First-principles data

Task: estimate the transition-state theory on ωB97M-V//r²SCAN+rVV10 result for the reaction InCp → In* + C5H5* (InCp = (cyclopentadienyl)indium) on a-HfO2 with an OH site density of 6.7 sites/nm² (1.19 nm² cell, gas at 10 Pa) (remark: r2SCAN+rVV10 missed its lab check on sticking probabilities; one patch of a glass that a learned potential made; with estimated vibrations).
Answer: log10 of the first-order rate constant for reaction of the adsorbed species, in s⁻¹, at 250 °C 5.8

Q: What does transition-state theory on rev-vdW-DF2//r²SCAN+rVV10 give for the reaction [C6H6N]* + Hf(MeCp)2Me(OMe) → Me* + [C6H6N]Hf(MeCp)2(OMe)* (Hf(MeCp)2Me(OMe) = methoxo(methyl)bis(methylcyclopentadienyl)hafnium) at a full inhibitor layer of aniline (bound by aniline → C6H6N* + ½ H2; 2.7 per nm²) on clean (110) surface of tungsten (1.48 nm² cell, gas at 10 Pa) (remark: not checked against measurements; an unconfirmed saddle; with estimated vibrations)?
A: The log10 of the first-order rate constant for reaction of the adsorbed species, in s⁻¹, at 250 °C is -2.0.

Q: What does transition-state theory on rev-vdW-DF2//r²SCAN+rVV10 give for the reaction [C5H9O2]* + Mo(CO)6 → [C5H9O2]Mo(CO)5* + CO at a full inhibitor layer of pivalic acid (bound by tBuCOOH → C5H9O2* + ½ H2; 3.9 per nm²), less one molecule per cell, on bare TiN(100) (1.78 nm² cell, gas at 10 Pa) (remark: not checked against measurements; from a constrained structure, not a true saddle; its electronic state is in doubt; with estimated vibrations)?
A: The log10 of the first-order rate constant for reaction of the adsorbed species, in s⁻¹, at 250 °C is -35.8.

Q: What does transition-state theory on optB88-vdW//r²SCAN+rVV10 give for the reaction O-H* + Ru(acac)3 → O-Ru(acac)2* + Hacac (Ru(acac)3 = tris(acetylacetonato)ruthenium) at a full inhibitor layer of (dimethylamino)trimethylsilane (bound by SiMe3(NMe2) + H* → SiC3H9* + C2H7N; 2.8 per nm²), less one molecule per cell, on a-SiO2 with an OH site density of 4.1 sites/nm² (1.45 nm² cell, gas at 10 Pa) (remark: not checked against measurements; crowded by its periodic images; from a constrained structure, not a true saddle; one patch of a glass that a learned potential made; the slab has a lower form; the top may be a constrained point on the way into the layer; with estimated vibrations)?
A: The log10 of the first-order rate constant for reaction of the adsorbed species, in s⁻¹, at 250 °C is -5.5.

Q: What does transition-state theory on optB88-vdW//r²SCAN+rVV10 give for the reaction [C4H9S]* + SiH2(NEt2)2 → NEt2* + [C4H9S]SiH2(NEt2) (SiH2(NEt2)2 = bis(diethylamino)silane) at a full inhibitor layer of butanethiol (bound by BuSH → C4H9S* + ½ H2; 6.1 per nm²), less one molecule per cell, on clean (111) surface of copper (1.48 nm² cell, gas at 10 Pa) (remark: not checked against measurements; from a constrained structure, not a true saddle; with estimated vibrations)?
A: The log10 of the first-order rate constant for reaction of the adsorbed species, in s⁻¹, at 250 °C is -25.8.

Task: estimate the transition-state theory on optB88-vdW//r²SCAN+rVV10 result for the reaction [C6H17N2Si]* + RuCp2 → C5H5* + [C6H17N2Si]Ru(C5H5)* (RuCp2 = bis(cyclopentadienyl)ruthenium) at a full inhibitor layer of bis(dimethylamino)dimethylsilane (bound by SiMe2(NMe2)2 → SiC6H17N2* + ½ H2; 1.9 per nm²), less one molecule per cell, on bare Ru(0001) (1.57 nm² cell, gas at 10 Pa) (remark: not checked against measurements; from a constrained structure, not a true saddle; with estimated vibrations).
Answer: log10 of the first-order rate constant for reaction of the adsorbed species, in s⁻¹, at 250 °C -3.3